a-SiO2 with an OH site density of 4.1 sites/nm², reaction O-H* + Ru(EtCp)(NC4H4) → O-Ru(NC4H4)* + EtCpH (Ru(EtCp)(NC4H4) = (ethylcyclopentadienyl)(pyrrolyl)ruthenium), supercell area of 1.45 nm² by r2SCAN+rVV10 (remark: this method missed its lab check on barriers; a lower path may exist; one patch of a glass that a learned potential made; the reference surface relaxed to a lower form; the slab has a lower form) → energy of the transition state with respect to the separated reactants 0.42 eV
the gas-phase ion-pair formation e⁻ + CH2(SiCl3)2 → SiCl3CHSiCl3⁺ (rearranged) + H⁻ + e⁻, parent molecule: bis(trichlorosilyl)methane by ωB97M-V//ωB97X-D3(BJ) (remark: not checked against measurements) → thermochemical onset at 0 K 12.19 eV
Ga-doped tetragonal (P42/nmc) Hf0.5Zr0.5O2 with Ga on 6.25% of cation sites and compensating vacancies on 1.56% of O sites, stress-free, Hf15Zr15Ga2O63 SQS supercell, one configuration by GGA-PBEsol (remark: the same calculation in r2SCAN+rVV10 missed its lab check; linear only in small fields) → mean static relative permittivity at constant strain 54.4, lowest principal static κ at fixed strain 20.0, intermediate principal static dielectric constant at constant strain 62.5, largest principal low-frequency dielectric constant, clamped (fixed strain) 80.7
elementary step cyclo[C(CHC)CCHCHCH]* + O* -> cyclo[C(CHC)CCCHCH]* + OH* on the Ru(0001) surface by rev-vdW-DF2 (remark: not checked against measurements) → ΔE_rxn (species adsorbed separately) 0.76 eV
gaseous BMe2(NMe3)⁺, singlet, cation of: dimethyl(trimethylamine)boron by ωB97X-D3(BJ) → q_Hirshfeld(B) 0.26 e, charge per CH3 ligand (Hirshfeld) 0.03 e, Hirshfeld charge on the trimethylamine ligand 0.68 e
NiSi2 (nickel disilicide) in Fm-3m, isolated [110] wire in vacuum, 1.34 nm in diameter,, 41 atoms per unit cell, composition Ni14Si27 by PBEsol on rescaled r2SCAN geometries → density of states at the Fermi level 0.212 states/(eV atom)
gas-phase reaction AsH2(NHtBu) → AsH2(NH2) + Me2C=CH2 by ωB97M-V//PBE0-D3(BJ) (remark: not checked against measurements) → reaction enthalpy ΔHr at T = 298 K 67.3 kJ mol⁻¹, Gibbs free energy change of the reaction at 298 K and 1 bar 13 kJ mol⁻¹, Gibbs free energy change of the reaction at 500 K and 1 bar -24 kJ mol⁻¹, Gibbs free energy change of the reaction at 700 K and 1 bar -60 kJ mol⁻¹
HfO2 in Pca21, Al on Hf's site, charge +1, spin 1, about C1 symmetry, nucleus: O with 1 Al at 1.94 Å and 3 Hf at 2.14 to 2.39 Å, 2.68 Å from the atom with the most spin by HSE (remark: a lower, rearranged state exists; the electron may be partly the host's own) → ¹⁷O A_iso -2.35 MHz, ¹⁷O axial hyperfine parameter b with A∥ = a + 2b -3.37 MHz, integrated spin magnetization in the atom's Voronoi volume 0.037 electrons, integrated s spin density inside the atomic PAW sphere 0.001 electrons, p-projected spin magnetization within the atom's PAW sphere 0.034 electrons
diamond-cubic germanium in Fd-3m, C in an interstitial position, at the experimental lattice parameters, charge state 0 by r²SCAN (remark: the ground state's spin is unsure) → Bader charge of one Ge atom 3.7 Å from the defect center (higher value of the 2 types at that distance) 0.04 e, average partial charge from Bader analysis of 2 germanium atoms 3.9 Å away from the defect center -0.02 e, Bader effective charge of an individual Ge atom at a distance of 4.0 Å from the defect center 0.00 e, Bader effective charge of an individual Ge atom at a distance of 4.1 Å from the defect center 0.01 e
the reaction Rh(C2H4)(Cp)* → Rh(C2H4)* + (Cp)* on Rh(211) by RPBE//rev-vdW-DF2 (remark: this method puts whole depositions too far uphill) → ΔE_rxn (species adsorbed separately) -0.88 eV
non-crystalline InGaZnO4, 12 O atoms (those within 4 Å of the defect) at an O vacancy (charge 0; the missing O was bonded to 2 In and 1 Zn; nearest metals Zn at 1.7 Å, In at 1.8 Å, In at 2.2 Å, Zn at 2.7 Å and Zn at 3.1 Å) by r²SCAN (remark: not checked against measurements; a learned potential made the glass) → average initial-state O 1s core-level binding energy shift relative to the same atoms in the defect-free structure 0.06 eV
vacancy-compensated Ti-doped Al0.67Sc0.33N in the layered hexagonal phase, kept flat, with 6.25% Ti and 2.08% vacancies per cation site, stress-free, Al28Sc16Ti3N48 SQS supercell, one configuration by GGA-PBEsol (remark: not checked against measurements) → a-axis lattice parameter 3.450 Å, c 4.273 Å